Relaxed structures from a DFT study of a Si vacancy near the interface of SiO2 on relaxed Si0.25Ge0.75(001)

They can include metastable forms and reference structures, such as a clean host or a free molecule. Learned potentials proposed many of the starting structures, and made any amorphous part.

A periodic cell (Ge70H4O72Si65), relaxed in HSE06:
211
Lattice="11.2212 0 0 0 11.2212 0 0.0683 0.5976 30.4881" pbc="T T T"
O 10.632 5.542 0.121
O 11.195 0.327 0.377
Ge 6.696 1.147 0.481
Ge 1.706 7.421 0.508
O 5.404 9.281 0.46
O 3.608 11.105 0.465
Si 4.837 4.823 0.73
Si 1.017 1.508 0.821
Si 6.722 6.377 0.768
Si 10.141 10.385 0.849
Si 9.688 4.497 0.929
Si 5.917 8.376 1.732
Si 2.804 0.386 1.833
Ge 5.715 2.925 1.929
Ge 2.951 5.819 1.898
Ge 8.379 0.194 2.037
Ge 0.149 8.654 1.991
Ge 11.102 3.04 2.151
Ge 8.364 5.761 2.36
Ge 4.341 7.273 3.312
Ge 7.092 9.826 3.343
Ge 1.628 10.041 3.345
Ge 4.22 1.611 3.351
Ge 1.509 4.415 3.373
Ge 9.744 1.598 3.546
Ge 9.912 7.287 3.46
Ge 7.058 4.186 3.604
Ge 5.636 0.096 4.718
Ge 0.08 0.144 4.779
Si 2.885 3.015 4.794
Ge 5.62 5.75 4.814
Ge 0.081 5.798 4.817
Si 2.965 8.638 4.78
Si 8.523 8.626 4.859
Si 8.482 2.95 5.024
Ge 7.043 1.499 6.233
Ge 1.486 1.605 6.169
Si 4.233 4.373 6.216
Si 9.909 4.391 6.24
Ge 1.525 7.238 6.168
Ge 7.112 7.175 6.176
Si 4.282 9.985 6.195
Si 9.903 9.99 6.213
Ge 2.899 0.172 7.589
Ge 0.084 2.998 7.611
Ge 5.647 2.976 7.612
Ge 2.877 5.785 7.609
Ge 8.513 5.78 7.621
Ge 0.079 8.61 7.612
Ge 5.687 8.604 7.581
Ge 8.514 11.359 7.627
Ge 9.898 1.591 9.041
Ge 4.28 7.21 9.027
Ge 7.105 9.963 9.049
Ge 4.254 1.591 9.07
Ge 1.496 4.37 9.056
Ge 7.116 4.358 9.051
Ge 9.884 7.207 9.063
Ge 1.511 9.989 9.055
Si 8.549 2.994 10.446
Ge 5.665 5.776 10.445
Si 2.917 8.6 10.448
Si 2.902 3.015 10.466
Ge 0.057 5.752 10.463
Si 8.484 8.602 10.452
Ge 0.083 11.398 10.472
Ge 5.688 11.383 10.463
Ge 7.13 1.634 11.826
Si 4.269 4.387 11.841
Ge 1.521 7.166 11.817
Si 4.294 9.965 11.833
Si 9.866 9.974 11.79
Ge 1.523 1.624 11.876
Si 9.905 4.343 11.865
Ge 7.082 7.212 11.852
Ge 11.245 8.555 13.136
Ge 5.732 3.084 13.229
Ge 8.467 5.723 13.202
Ge 2.966 11.393 13.23
Ge 8.534 11.406 13.206
Ge 0.147 3.059 13.34
Ge 2.913 5.759 13.29
Ge 5.607 8.569 13.308
Ge 1.455 9.947 14.494
Ge 4.395 1.644 14.645
Ge 9.893 7.099 14.582
Ge 7.164 9.967 14.623
Ge 9.91 1.595 14.676
Ge 6.985 4.553 14.773
Ge 4.239 7.129 14.82
Ge 1.629 4.373 14.89
Si 8.551 8.538 15.941
Si 8.525 3.146 15.98
Si 2.7 8.573 16.019
Ge 0.13 11.341 16.005
Ge 5.727 11.365 16.081
Ge 0.085 5.839 16.179
Si 3.083 2.867 16.253
Ge 5.489 5.743 16.442
Si 7.487 1.439 17.125
Si 10.33 9.511 17.134
Ge 3.742 10.386 17.144
Si 2.053 0.904 17.184
Si 0.829 7.84 17.343
Si 7.037 7.402 17.359
Ge 9.98 4.242 17.546
H 10.956 3.157 18.022
O 8.476 0.942 18.299
Si 4.365 3.637 18.25
O 7.88 6.417 18.33
O 6.461 8.592 18.374
H 3.992 10.102 18.617
O 9.866 9.934 18.667
O 1.773 0.866 18.83
O 3.272 4.681 18.904
O 4.026 2.166 18.982
O 0.903 7.676 18.994
O 5.83 3.806 19.065
Si 8.825 5.496 19.225
Si 8.998 11.064 19.407
O 0.818 5.191 19.739
Si 2.757 1.669 19.839
Si 6.608 9.178 19.869
O 9.862 6.502 19.972
O 7.63 10.43 19.978
Si 2.198 4.471 20.096
Si 0.242 6.664 20.068
O 7.912 4.716 20.322
O 1.888 2.926 20.364
O 5.157 9.659 20.43
O 9.924 0.576 20.517
Si 6.361 4.279 20.539
O 7.148 8.042 20.895
O 5.394 5.485 21.008
O 3.314 0.889 21.128
O 3.801 7.517 21.173
O 2.804 5.094 21.449
O 0.631 7.105 21.561
Si 4.075 6.031 21.739
Si 4.36 8.951 21.658
O 6.344 3.22 21.784
Si 10.627 11.427 21.942
O 1.016 11.466 22.034
O 3.113 9.791 22.209
O 10.187 9.906 22.222
Si 2.596 11.318 22.335
Si 6.934 8.03 22.5
O 5.484 8.7 22.816
O 7.034 6.515 23
O 10.075 1.191 23.077
Si 0.377 6.783 23.116
O 4.189 6.061 23.349
O 8.053 8.868 23.263
Si 6.423 2.964 23.394
O 10.912 5.342 23.38
Si 9.618 9.1 23.487
O 7.74 2.107 23.743
O 10.503 7.795 23.696
O 3.035 0.613 23.804
O 5.19 2.044 23.861
O 1.76 6.928 23.924
Si 9.246 1.91 24.251
O 6.409 4.348 24.256
Si 7.065 5.822 24.455
Si 3.116 6.322 24.536
O 9.898 3.325 24.563
Si 10.055 4.903 24.684
Si 4.108 1.317 24.801
O 9.711 9.894 24.846
O 8.617 5.621 24.852
O 2.84 4.938 25.299
O 6.337 6.834 25.515
O 9.348 1.067 25.634
O 3.759 7.379 25.567
O 3.326 2.42 25.67
O 4.791 11.525 25.882
O 10.919 5.236 26.002
Si 10.068 10.895 26.011
O 0.465 11.013 26.112
Si 3.31 3.853 26.384
Si 5.139 7.543 26.393
O 5.204 9.119 26.8
O 4.739 4.222 27.042
Si 4.474 10.54 27.147
O 2.85 10.444 27.215
O 9.518 10.26 27.392
Si 1.39 11.082 27.444
O 2.294 3.833 27.617
Si 10.76 5.113 27.593
O 5.108 6.718 27.783
O 1.42 1.402 27.873
O 9.268 5.59 28.004
O 11.023 3.585 28.104
Si 5.301 5.169 28.221
O 0.619 6.119 28.274
Si 1.252 2.904 28.397
O 6.852 4.739 28.378
O 0.636 10.231 28.596
O 4.963 11.09 28.622
Si 10.307 9.747 28.703
O 10.368 8.156 28.914
Si 8.112 5.423 29.111
Si 0.216 7.081 29.52
H 7.463 2.309 29.736
O 4.565 4.995 29.651
O 7.569 6.819 29.776
O 1.581 2.901 29.972
O 9.549 10.402 29.962
O 8.712 4.472 30.297
Si 5.1 11.3 30.255
H 2.776 9.038 30.452

A periodic cell (Ge70H4O72Si65), relaxed in HSE06:
211
Lattice="11.2212 0 0 0 11.2212 0 0.0683 0.5976 30.4881" pbc="T T T"
H 2.675 8.464 0.006
O 10.598 5.548 0.184
O 11.153 0.354 0.362
O 3.573 11.117 0.441
Ge 6.654 1.156 0.489
O 5.355 9.287 0.505
Ge 1.684 7.446 0.568
Si 4.799 4.843 0.727
Si 0.985 1.528 0.805
Si 6.676 6.398 0.78
Si 10.09 10.414 0.82
Si 9.612 4.498 0.931
Si 2.766 0.394 1.815
Si 5.873 8.379 1.772
Ge 5.661 2.936 1.929
Ge 2.918 5.823 1.926
Ge 8.336 0.199 2.043
Ge 0.087 8.681 1.996
Ge 11.046 3.04 2.141
Ge 8.307 5.764 2.373
Ge 4.3 7.272 3.347
Ge 1.578 10.06 3.346
Ge 4.167 1.619 3.354
Ge 1.45 4.417 3.375
Ge 7.051 9.836 3.362
Ge 9.858 7.297 3.465
Ge 9.703 1.601 3.552
Ge 6.999 4.192 3.615
Ge 5.586 0.104 4.726
Ge 0.033 0.152 4.795
Si 2.825 3.02 4.803
Ge 5.572 5.749 4.845
Ge 0.029 5.805 4.822
Si 2.909 8.647 4.787
Si 8.474 8.63 4.879
Si 8.434 2.953 5.025
Ge 6.997 1.504 6.24
Ge 1.433 1.611 6.19
Si 4.173 4.375 6.236
Si 9.855 4.397 6.247
Ge 1.472 7.245 6.177
Ge 7.062 7.18 6.202
Si 4.229 9.992 6.204
Si 9.856 9.995 6.231
Ge 2.846 0.171 7.607
Ge 0.025 3.005 7.626
Ge 5.587 2.965 7.619
Ge 2.825 5.803 7.629
Ge 8.461 5.776 7.64
Ge 0.029 8.61 7.627
Ge 5.63 8.612 7.599
Ge 8.461 11.363 7.643
Ge 4.211 1.573 9.094
Ge 9.835 1.6 9.063
Ge 1.448 4.373 9.064
Ge 7.04 4.353 9.05
Ge 4.218 7.237 9.063
Ge 9.836 7.204 9.077
Ge 1.457 9.99 9.075
Ge 7.051 9.967 9.067
Si 2.858 3.012 10.467
Si 8.45 2.986 10.456
Ge 5.601 5.776 10.453
Ge 11.236 5.752 10.474
Si 2.861 8.634 10.507
Si 8.431 8.599 10.46
Ge 0.029 11.399 10.485
Ge 5.633 11.36 10.511
Si 9.821 4.344 11.829
Ge 1.469 7.171 11.848
Ge 7.015 7.211 11.849
Si 9.806 9.977 11.798
Ge 1.489 1.625 11.872
Ge 7.058 1.616 11.878
Si 4.211 4.384 11.853
Si 4.237 9.983 11.941
Ge 8.432 5.752 13.18
Ge 11.195 8.576 13.151
Ge 8.469 11.365 13.24
Ge 2.939 0.276 13.336
Ge 11.239 3.009 13.255
Ge 5.652 3.092 13.267
Ge 2.84 5.728 13.317
Ge 5.558 8.503 13.372
Ge 1.443 9.949 14.495
Ge 9.81 7.143 14.589
Ge 9.88 1.567 14.663
Ge 7.044 4.496 14.733
Ge 7.053 9.955 14.662
Ge 1.375 4.389 14.785
Ge 4.309 1.834 14.861
Ge 4.188 7.009 14.919
Si 8.486 3.027 15.947
Si 8.458 8.527 15.983
Si 2.682 8.567 16.03
Ge 0.075 11.3 16.001
Ge 5.726 11.416 16.096
Ge 11.184 5.871 16.175
Si 2.598 3.012 16.364
Ge 5.61 5.565 16.491
Si 10.271 9.501 17.148
Ge 3.734 10.407 17.11
Si 1.98 0.871 17.209
Si 7.245 1.626 17.306
Si 0.815 7.855 17.334
Ge 9.895 4.203 17.504
Si 7.06 7.331 17.495
O 2.777 4.066 17.687
H 10.918 3.136 17.929
Si 5.568 3.03 18.23
O 8.382 1.06 18.372
O 7.9 6.402 18.518
O 6.478 8.554 18.458
O 9.86 10.037 18.649
H 3.943 10.127 18.597
O 4.333 2.05 18.733
O 1.933 0.952 18.874
O 1.045 7.673 18.978
Si 2.396 4.442 19.23
O 0.935 5.1 19.282
Si 8.947 5.481 19.308
Si 8.997 11.177 19.39
O 6.106 3.673 19.59
Si 3.064 1.741 19.726
Si 0.459 6.505 19.93
O 10.074 6.473 19.923
Si 6.673 9.214 19.925
O 3.406 5.451 19.979
O 7.702 10.449 20.019
O 2.39 3.134 20.162
O 9.981 0.658 20.48
O 5.247 9.776 20.467
O 8.182 4.82 20.588
Si 6.643 4.43 20.895
O 7.19 8.092 20.98
O 3.499 1.009 21.086
O 5.678 5.694 21.116
O 3.895 7.656 21.145
Si 4.125 6.078 21.286
O 0.971 6.595 21.456
Si 4.43 9.069 21.678
Si 10.709 11.607 21.908
O 1.11 0.47 21.963
O 6.543 3.434 22.147
O 3.146 9.908 22.148
O 10.328 10.106 22.322
Si 2.687 11.457 22.26
Si 6.986 8.133 22.585
O 3.683 5.656 22.8
O 5.527 8.811 22.866
O 10.103 1.445 22.959
Si 0.433 6.597 22.98
O 10.463 7.658 23.097
O 7.079 6.647 23.185
O 8.148 9.015 23.255
O 10.988 5.191 23.435
Si 9.751 9.056 23.379
O 3.139 0.704 23.737
Si 6.502 3.104 23.722
O 1.698 6.897 23.944
O 5.253 2.171 24.086
O 7.812 2.245 24.054
Si 3.114 6.165 24.249
Si 9.353 1.902 24.308
O 6.41 4.503 24.551
Si 7.198 5.923 24.62
Si 10.173 4.825 24.784
Si 4.117 1.34 24.859
O 10.055 3.228 24.87
O 8.746 5.577 24.868
O 10.076 9.445 24.89
O 4.059 7.209 25.056
O 2.936 4.88 25.202
O 9.418 0.733 25.413
O 3.22 2.351 25.728
O 6.571 6.955 25.711
Si 10.184 10.642 25.935
O 4.768 11.499 25.909
O 11.004 5.299 26.075
O 0.541 10.944 26.12
Si 5.122 7.497 26.258
Si 3.256 3.819 26.369
O 5.044 9.052 26.729
O 4.672 4.078 27.106
Si 4.447 10.508 27.166
O 9.549 10.134 27.332
O 2.836 10.474 27.319
O 2.169 3.883 27.543
Si 1.372 11.099 27.496
O 4.836 6.628 27.593
Si 10.749 5.167 27.655
O 1.326 1.432 27.875
O 9.243 5.662 28.004
O 10.95 3.631 28.174
Si 5.209 5.16 28.175
O 6.794 4.86 28.306
Si 1.187 2.939 28.394
O 0.609 6.15 28.36
O 0.603 10.25 28.639
O 5.001 11.022 28.63
Si 10.281 9.742 28.716
O 10.339 8.17 29.016
Si 8.054 5.501 29.083
O 4.534 5.045 29.641
Si 0.195 7.1 29.607
H 7.422 2.329 29.748
O 7.506 6.884 29.774
O 9.49 10.465 29.918
O 1.57 2.923 29.96
O 8.633 4.53 30.267
Si 5.077 11.291 30.263

A periodic cell (Ge70H4O72Si65, charge -1, net moment 1 μB), relaxed in HSE06:
211
Lattice="11.2212 0 0 0 11.2212 0 0.0683 0.5976 30.4881" pbc="T T T"
O 10.677 5.48 0.129
O 11.188 0.346 0.343
O 3.61 11.132 0.442
Ge 6.706 1.176 0.493
Ge 1.727 7.42 0.507
O 5.399 9.301 0.466
Si 4.839 4.823 0.733
Si 6.713 6.388 0.747
Si 1.005 1.514 0.84
Si 10.129 10.398 0.79
Si 9.674 4.479 0.921
Si 5.914 8.381 1.726
Si 2.802 0.394 1.819
Ge 5.718 2.942 1.937
Ge 2.955 5.818 1.894
Ge 0.14 8.668 1.945
Ge 8.386 0.195 2.017
Ge 11.077 3.034 2.159
Ge 8.361 5.774 2.33
Ge 4.213 1.621 3.334
Ge 4.341 7.281 3.297
Ge 7.09 9.834 3.321
Ge 1.62 10.047 3.312
Ge 1.495 4.421 3.351
Ge 9.909 7.303 3.423
Ge 9.734 1.589 3.542
Ge 7.062 4.208 3.591
Ge 5.633 0.108 4.69
Si 2.956 8.648 4.747
Ge 0.083 0.15 4.757
Si 2.874 3.027 4.766
Ge 0.074 5.815 4.784
Ge 5.622 5.768 4.795
Si 8.522 8.637 4.828
Si 8.478 2.959 5.001
Ge 1.48 1.62 6.141
Ge 1.516 7.255 6.131
Ge 7.032 1.515 6.2
Si 4.223 4.391 6.173
Si 9.904 4.407 6.204
Ge 7.112 7.194 6.152
Si 4.273 10 6.158
Si 9.899 10.003 6.178
Ge 5.679 8.626 7.544
Ge 2.896 0.189 7.553
Ge 8.509 0.155 7.582
Ge 0.078 3.018 7.574
Ge 5.634 2.999 7.561
Ge 2.871 5.804 7.562
Ge 8.512 5.793 7.586
Ge 0.072 8.627 7.569
Ge 4.254 1.619 9.018
Ge 9.882 1.614 8.994
Ge 1.493 4.396 9.009
Ge 7.092 4.378 8.997
Ge 4.266 7.23 8.979
Ge 9.884 7.226 9.016
Ge 1.498 10.009 9.007
Ge 7.099 9.989 9.004
Si 2.904 3.044 10.406
Si 8.517 3.013 10.383
Ge 0.063 5.784 10.414
Ge 5.656 5.805 10.394
Si 2.903 8.621 10.394
Si 8.477 8.618 10.392
Ge 0.071 11.421 10.416
Ge 5.688 11.42 10.411
Si 4.287 9.994 11.75
Si 9.854 9.992 11.726
Ge 1.522 1.655 11.794
Ge 7.122 1.658 11.795
Si 4.262 4.417 11.787
Si 9.87 4.382 11.764
Ge 1.521 7.194 11.788
Ge 7.066 7.246 11.793
Ge 8.449 5.75 13.125
Ge 11.227 8.588 13.091
Ge 2.962 11.42 13.139
Ge 0.097 3.079 13.194
Ge 5.722 3.132 13.184
Ge 5.603 8.626 13.23
Ge 8.526 11.396 13.152
Ge 2.939 5.805 13.258
Ge 1.461 9.982 14.427
Ge 9.836 7.151 14.526
Ge 9.927 1.619 14.55
Ge 4.373 1.663 14.564
Ge 7.112 10.011 14.592
Ge 1.512 4.428 14.734
Ge 7.009 4.593 14.719
Ge 4.289 7.197 14.781
Si 8.499 3.049 15.814
Si 8.506 8.583 15.915
Ge 0.141 11.393 15.915
Si 2.858 2.841 15.994
Si 2.694 8.611 15.962
Ge 5.775 11.467 16.029
Ge 11.25 5.891 16.102
Ge 5.498 5.778 16.401
Si 10.277 9.617 17.043
Ge 3.803 10.42 17.034
Si 2.078 0.893 17.113
Si 7.214 1.777 17.266
Ge 9.932 4.182 17.335
Si 0.773 7.916 17.273
Si 7.092 7.403 17.413
H 10.979 3.173 17.844
O 6.207 2.909 17.916
O 8.242 1.166 18.409
O 8.042 6.503 18.403
O 6.484 8.54 18.487
H 4.015 10.123 18.518
O 9.765 10.157 18.521
O 1.904 0.84 18.777
O 3.928 4.317 18.912
O 0.802 7.738 18.936
Si 5.161 3.223 19.106
Si 8.895 5.348 19.118
O 4.348 1.828 19.309
O 1.414 5.298 19.306
Si 8.896 11.23 19.342
Si 2.846 1.563 19.862
Si 2.617 4.412 19.878
O 10.138 6.046 19.912
Si 0.469 6.482 19.897
Si 6.631 9.199 19.95
O 7.621 10.473 19.997
O 2.068 2.94 20.181
O 7.944 4.589 20.215
O 9.905 0.658 20.465
O 5.167 9.673 20.519
Si 6.471 4.189 20.784
O 7.201 8.132 21.05
O 3.133 0.825 21.247
O 5.621 5.522 21.176
O 3.897 7.493 21.234
O 3.061 4.998 21.311
O 0.838 6.774 21.444
Si 4.368 8.956 21.736
Si 4.213 6.007 21.774
Si 10.495 11.443 21.914
O 6.645 3.286 22.127
O 9.965 9.937 22.107
O 0.875 11.367 22.21
O 3.064 9.728 22.285
Si 2.472 11.232 22.447
Si 6.937 8.079 22.643
O 5.474 8.741 22.928
O 9.88 1.217 23.02
Si 0.421 6.651 22.99
O 7.021 6.555 23.143
O 10.477 7.699 23.309
O 10.956 5.242 23.403
O 4.178 5.997 23.387
Si 9.646 9.049 23.4
O 8.052 8.874 23.483
Si 6.45 2.979 23.698
O 2.988 0.566 23.882
O 1.737 6.899 23.906
O 5.107 2.126 23.958
O 7.645 2.02 24.181
Si 9.229 1.846 24.347
O 6.428 4.382 24.525
Si 3.099 6.317 24.546
O 9.876 3.273 24.635
Si 7.11 5.856 24.59
Si 10.088 4.852 24.712
O 10.103 9.751 24.746
Si 4.043 1.317 24.86
O 8.684 5.637 24.888
O 2.813 4.953 25.346
O 3.776 7.391 25.546
O 9.495 0.906 25.632
O 6.393 6.875 25.649
O 3.229 2.402 25.727
O 4.768 11.536 25.925
O 10.961 5.183 26.024
Si 10.247 10.748 25.964
O 0.615 10.968 26.164
Si 3.265 3.849 26.419
Si 5.122 7.552 26.436
O 5.21 9.122 26.852
O 4.705 4.184 27.068
Si 4.515 10.556 27.206
O 9.623 10.077 27.297
O 2.906 10.441 27.37
Si 1.442 11.07 27.547
Si 10.763 5.099 27.613
O 2.255 3.846 27.654
O 5.009 6.699 27.807
O 1.415 1.393 27.965
O 9.267 5.594 27.99
O 10.999 3.576 28.156
Si 5.269 5.154 28.228
O 6.837 4.771 28.344
O 0.622 6.118 28.273
Si 1.234 2.908 28.451
O 5.056 11.136 28.642
Si 10.326 9.697 28.699
O 0.654 10.193 28.653
O 10.363 8.124 28.997
Si 8.099 5.441 29.089
Si 0.24 7.051 29.548
H 7.452 2.325 29.729
O 4.564 4.954 29.666
O 7.558 6.839 29.749
O 9.531 10.444 29.884
O 1.584 2.944 30.017
O 8.691 4.486 30.275
Si 5.126 11.334 30.279
H 2.79 9.027 30.423

A periodic cell (Ge70H4O72Si65, charge -1, net moment 1 μB), relaxed in HSE06:
211
Lattice="11.2212 0 0 0 11.2212 0 0.0683 0.5976 30.4881" pbc="T T T"
O 10.628 5.533 0.119
O 11.2 0.328 0.368
Ge 6.695 1.141 0.481
Ge 1.708 7.415 0.513
O 5.4 9.276 0.454
O 3.603 11.101 0.462
Si 4.838 4.817 0.728
Si 1.019 1.508 0.829
Si 6.72 6.373 0.769
Si 10.145 10.386 0.842
Si 9.682 4.489 0.929
Si 5.915 8.372 1.729
Si 2.803 0.379 1.836
Ge 5.715 2.919 1.929
Ge 2.953 5.81 1.899
Ge 8.382 0.187 2.035
Ge 0.148 8.651 1.989
Ge 11.097 3.034 2.155
Ge 8.362 5.754 2.36
Ge 4.345 7.264 3.311
Ge 7.094 9.817 3.339
Ge 1.63 10.033 3.346
Ge 4.222 1.601 3.352
Ge 1.51 4.405 3.373
Ge 9.745 1.588 3.549
Ge 9.914 7.278 3.458
Ge 7.059 4.177 3.605
Ge 5.64 11.306 4.717
Ge 0.082 0.134 4.782
Si 2.886 3.004 4.793
Ge 5.622 5.74 4.816
Ge 0.084 5.789 4.817
Si 2.966 8.627 4.778
Si 8.524 8.615 4.857
Si 8.483 2.938 5.024
Ge 7.048 1.484 6.233
Ge 1.49 1.593 6.171
Si 4.235 4.359 6.214
Si 9.912 4.379 6.239
Ge 1.529 7.226 6.168
Ge 7.116 7.163 6.178
Si 4.285 9.973 6.193
Si 9.906 9.977 6.212
Ge 2.904 0.157 7.59
Ge 0.086 2.985 7.611
Ge 5.652 2.961 7.607
Ge 2.881 5.77 7.609
Ge 8.517 5.765 7.622
Ge 0.082 8.596 7.61
Ge 5.69 8.592 7.581
Ge 8.519 11.344 7.629
Ge 9.904 1.575 9.043
Ge 7.12 4.336 9.046
Ge 4.286 7.193 9.027
Ge 4.265 1.574 9.068
Ge 1.5 4.355 9.057
Ge 9.891 7.191 9.062
Ge 7.11 9.948 9.051
Ge 1.514 9.973 9.055
Si 8.552 2.974 10.446
Ge 5.673 5.754 10.44
Si 2.923 8.583 10.446
Si 2.91 2.995 10.459
Ge 0.061 5.735 10.465
Si 8.489 8.583 10.452
Ge 0.09 11.382 10.473
Ge 5.697 11.368 10.468
Ge 7.141 1.615 11.837
Si 4.274 4.368 11.837
Ge 1.525 7.151 11.818
Ge 7.09 7.181 11.845
Si 4.302 9.941 11.831
Si 9.866 9.962 11.791
Ge 1.54 1.605 11.869
Si 9.913 4.32 11.864
Ge 11.248 8.543 13.134
Ge 5.732 3.069 13.231
Ge 8.471 5.696 13.205
Ge 2.982 11.378 13.228
Ge 8.544 11.383 13.222
Ge 0.151 3.021 13.327
Ge 2.914 5.738 13.288
Ge 5.629 8.543 13.294
Ge 1.459 9.937 14.49
Ge 4.42 1.609 14.65
Ge 9.897 7.081 14.579
Ge 7.145 9.947 14.621
Ge 9.912 1.603 14.678
Ge 7.013 4.51 14.782
Ge 4.24 7.115 14.81
Ge 1.623 4.348 14.879
Si 8.554 8.529 15.928
Si 8.48 3.039 15.991
Si 2.712 8.569 16.013
Ge 0.136 11.339 15.995
Ge 5.803 11.377 16.083
Si 3.096 2.854 16.233
Ge 0.079 5.815 16.177
Ge 5.502 5.726 16.422
Si 10.335 9.506 17.123
Ge 3.791 10.391 17.092
Si 2.079 0.885 17.163
Si 0.836 7.827 17.326
Si 7.286 1.599 17.374
Si 7.041 7.395 17.352
Ge 9.934 4.214 17.506
H 10.935 3.167 18.02
Si 4.384 3.677 18.216
O 8.512 0.941 18.282
O 7.863 6.414 18.342
O 6.463 8.585 18.37
H 3.99 10.096 18.574
O 9.88 9.918 18.66
O 1.821 0.863 18.816
O 3.247 4.7 18.848
O 4.059 2.208 18.971
O 0.915 7.66 18.984
O 5.787 3.932 19.101
Si 8.825 5.484 19.21
Si 9.009 11.075 19.367
O 0.81 5.172 19.732
Si 2.796 1.686 19.812
Si 6.622 9.188 19.855
O 9.864 6.499 19.953
Si 0.243 6.648 20.047
O 7.651 10.427 19.968
Si 2.207 4.473 20.06
O 1.91 2.929 20.348
O 7.92 4.737 20.346
O 5.171 9.672 20.424
O 9.944 0.556 20.504
Si 6.358 4.344 20.556
O 7.154 8.059 20.901
O 3.346 0.913 21.116
O 5.433 5.566 21.081
O 3.775 7.549 21.168
O 2.83 5.098 21.409
O 0.64 7.058 21.554
Si 4.362 8.974 21.644
Si 4.063 6.067 21.735
O 6.316 3.256 21.783
Si 10.647 11.43 21.922
O 1.034 11.513 22.027
O 3.123 9.822 22.204
O 10.261 9.899 22.235
Si 2.614 11.352 22.316
Si 6.945 8.081 22.502
O 5.476 8.711 22.813
O 7.098 6.584 23.045
O 10.064 1.182 23.06
Si 0.339 6.74 23.098
O 8.041 8.984 23.242
O 4.135 6.101 23.35
Si 6.414 3.003 23.383
O 10.915 5.282 23.391
Si 9.624 9.092 23.461
O 10.388 7.704 23.607
O 7.748 2.169 23.723
O 3.045 0.64 23.794
O 5.204 2.067 23.88
O 1.693 6.939 23.957
Si 9.238 1.894 24.236
O 6.38 4.391 24.24
Si 7.076 5.841 24.468
Si 3.072 6.346 24.541
O 9.927 3.275 24.632
Si 10.059 4.862 24.703
Si 4.11 1.337 24.799
O 8.614 5.566 24.88
O 9.82 9.799 24.861
O 2.817 4.955 25.306
O 6.335 6.842 25.534
O 9.279 0.988 25.584
O 3.737 7.39 25.576
O 3.32 2.436 25.671
O 4.785 11.54 25.884
O 10.926 5.231 26.011
Si 10.068 10.865 25.995
O 0.454 11.072 26.125
Si 3.303 3.869 26.382
Si 5.124 7.551 26.393
O 5.194 9.129 26.796
O 4.735 4.24 27.032
Si 4.466 10.55 27.143
O 2.841 10.451 27.207
O 9.517 10.239 27.382
Si 1.387 11.099 27.449
O 2.3 3.843 27.627
Si 10.765 5.111 27.601
O 5.091 6.73 27.789
O 1.444 1.409 27.906
O 9.271 5.588 28.008
O 11.03 3.585 28.118
Si 5.297 5.181 28.217
O 0.622 6.12 28.278
Si 1.263 2.914 28.415
O 6.849 4.752 28.367
O 0.633 10.23 28.588
O 4.954 11.093 28.62
Si 10.306 9.743 28.699
O 10.369 8.154 28.922
Si 8.11 5.425 29.11
Si 0.217 7.078 29.528
O 4.567 4.991 29.648
H 7.458 2.301 29.731
O 7.57 6.821 29.775
O 1.589 2.918 29.99
O 9.55 10.409 29.952
O 8.705 4.468 30.294
Si 5.096 11.298 30.255
H 2.774 9.029 30.445
